DFT results

monoclinic Ga2O3, nearest-neighbor Al_Ga–Ca_Ga pair, charge 0, spin 1/2, on the Ga site with 6 O at a mean 2.00 Å and the Ga site with 6 O at a mean 2.00 Å, about C1 symmetry, nucleus: Ga with 4 O at 1.79 to 1.88 Å, 3.37 Å from the atom with the most spin by DD-PBE0 on HSE06 geometries → C_Q(⁶⁹Ga) 23.4 MHz, integrated spin magnetization in the atom's Voronoi volume -0.002 electrons
amorphous GaZnO_x (Ga/Zn = 5/1), Ga atom (bonded to 4 O; 3.37 Å from the defect) at interstitial H (charge +1; as a hydroxyl; nearest metals Ga at 2.3 Å, Ga at 2.4 Å, Ga at 2.5 Å, Ga at 2.6 Å and Ga at 3.4 Å) by r²SCAN (remark: such values missed their lab check; a learned potential made the glass; includes a lasting rearrangement of the glass) → ⁷¹Ga quadrupolar coupling constant C_Q 20.0 MHz, EFG asymmetry parameter η 0.51